First-principles data

compound & system & theory & remark & ¹¹⁵In quadrupole coupling C_Q (eQV_zz/h) [MHz] & asymmetry parameter η of the electric field gradient tensor \\
\hline
InGaZnO$_4$ with an amorphous structure & In atom (with a share of the trapped electrons; neighbours O at 2.13, 2.15, 2.21, 2.40 and 2.43 Å; nearest metal In at 2.84 Å; 3.62 Å from the defect) at interstitial H (charge -1; as a hydroxyl; nearest metals Zn at 2.4 Å, Zn at 2.5 Å, In at 2.6 Å, Zn at 3.0 Å and Ga at 3.4 Å) & LAK on r²SCAN geometries & such values missed their lab check, which had only other elements; a learned potential made the glass; metals trap two of the electrons, and in HSE06 such forms are almost never as stable as charge +1 & 194 & 0.44 \\